Simulation summary

amorphous InGaZnO4, O atom (neighbours Ga at 1.89 Å (which has 4 O), Zn at 1.95 Å (4 O), In at 2.30 Å (6 O), In at 2.50 Å (5 O); 3.98 Å from the defect) at an O vacancy (charge +2; the missing O was bonded to 3 In and 1 Zn; nearest metals In at 2.1 Å, Zn at 2.2 Å, In at 2.4 Å, In at 2.9 Å and Ga at 3.0 Å), smeared by 1 eV, energy axis anchored to the peak position measured for ZnO
functional: r²SCAN with half a core hole
remark: not checked against measurements; a learned potential made the glass
O K-edge σ_abs at peak 1 of 3: 1.14 Mb
σ_peak (O K-edge, 2nd of 3 peaks): 0.90 Mb
σ_peak (O K-edge XAS, peak 3 of 3): 0.79 Mb

amorphous indium gallium zinc oxide with an atomic ratio of In:Ga:Zn = 4:2:3, O atom (neighbours Ga at 1.84 Å (which has 4 O), Zn at 1.87 Å (4 O), In at 2.09 Å (6 O)), pristine, quenched model 2, 1 eV broadening, energies calibrated against the measured ZnO peak
functional: r²SCAN with half a core hole
remark: not checked against measurements; a learned potential made the glass
O K-edge σ_abs at peak 1 of 2: 0.97 Mb
σ_peak (O K-edge, 2nd of 2 peaks): 0.95 Mb

amorphous indium gallium zinc oxide with an atomic ratio of In:Ga:Zn = 1:1:4, O atom (neighbours Zn at 1.87 Å (which has 4 O), Zn at 1.89 Å (4 O), Zn at 1.89 Å (5 O); 1.98 Å from the defect) at an O vacancy (charge +2; the missing O was bonded to 1 Ga and 3 Zn; nearest metals Zn at 1.8 Å, Zn at 2.3 Å, Zn at 2.3 Å, Ga at 2.3 Å and Ga at 3.2 Å), smeared by 1 eV, energy axis anchored to the peak position measured for ZnO
functional: r²SCAN with a full core hole
remark: not checked against measurements; a learned potential made the glass; includes a lasting rearrangement of the glass
O K-edge σ_abs at peak 1 of 3: 0.96 Mb
σ_peak (O K-edge, 2nd of 3 peaks): 0.47 Mb
σ_peak (O K-edge XAS, peak 3 of 3): 0.36 Mb

amorphous indium gallium zinc oxide with an atomic ratio of In:Ga:Zn = 3:1:1, O atom (neighbours In at 2.12 Å (which has 6 O), In at 2.19 Å (5 O), In at 2.20 Å (6 O), In at 2.25 Å (6 O)), pristine, quenched model 3, 1 eV broadening, energies calibrated against the measured ZnO peak
functional: r²SCAN with half a core hole
remark: not checked against measurements; a learned potential made the glass
O K-edge σ_abs at peak 1 of 2: 1.26 Mb
σ_peak (O K-edge, 2nd of 2 peaks): 1.11 Mb

amorphous indium gallium zinc oxide with an atomic ratio of In:Ga:Zn = 10:1:1, O atom (neighbours Ga at 1.90 Å (which has 5 O), Zn at 2.07 Å (5 O), In at 2.20 Å (6 O), In at 2.27 Å (7 O)), pristine, quenched model 3, 1 eV broadening, energies calibrated against the measured ZnO peak
functional: LAK with a full core hole on r²SCAN geometries
remark: not checked against measurements; a learned potential made the glass
O K-edge σ_abs at peak 1 of 3: 0.81 Mb
σ_peak (O K-edge, 2nd of 3 peaks): 0.78 Mb
σ_peak (O K-edge XAS, peak 3 of 3): 0.77 Mb

amorphous indium gallium zinc oxide with an atomic ratio of In:Ga:Zn = 1:2:1, O atom (of a hydroxyl; neighbours Ga at 1.87 Å (which has 4 O), In at 2.13 Å (5 O); H at 1.001 Å; 1.0 Å from the defect) at interstitial H (charge +1; as a hydroxyl; nearest metals In at 2.5 Å, Ga at 2.5 Å, In at 2.6 Å, Ga at 3.0 Å and Ga at 3.0 Å), smeared by 1 eV, energy axis anchored to the peak position measured for ZnO
functional: LAK with a full core hole on r²SCAN geometries
remark: not checked against measurements; a learned potential made the glass; includes a lasting rearrangement of the glass
O K-edge σ_abs at peak 1 of 2: 0.79 Mb
σ_peak (O K-edge, 2nd of 2 peaks): 1.27 Mb

amorphous indium-gallium oxide (1:1 In:Ga), O atom (neighbours In at 2.17 Å (which has 5 O), In at 2.17 Å (5 O), In at 2.19 Å (6 O), In at 2.31 Å (6 O)), pristine, quenched model 4, 1 eV broadening, energies calibrated against the measured ZnO peak
functional: r²SCAN with half a core hole
remark: not checked against measurements; a learned potential made the glass
O K-edge σ_abs at peak 1 of 2: 1.20 Mb
σ_peak (O K-edge, 2nd of 2 peaks): 1.10 Mb

amorphous indium gallium zinc oxide with an atomic ratio of In:Ga:Zn = 1:3:2, O atom (neighbours Ga at 1.85 Å (which has 4 O), Zn at 1.90 Å (4 O), Ga at 2.09 Å (5 O); 3.48 Å from the defect) at an O vacancy (charge +2; the missing O was bonded to 3 Ga; nearest metals Ga at 1.7 Å, Ga at 1.9 Å, Zn at 3.1 Å, Zn at 3.3 Å and Ga at 3.4 Å), smeared by 1 eV, energy axis anchored to the peak position measured for ZnO
functional: r²SCAN with half a core hole
remark: not checked against measurements; a learned potential made the glass; includes a lasting rearrangement of the glass
O K-edge σ_abs at peak 1 of 3: 0.90 Mb
σ_peak (O K-edge, 2nd of 3 peaks): 1.18 Mb
σ_peak (O K-edge XAS, peak 3 of 3): 0.52 Mb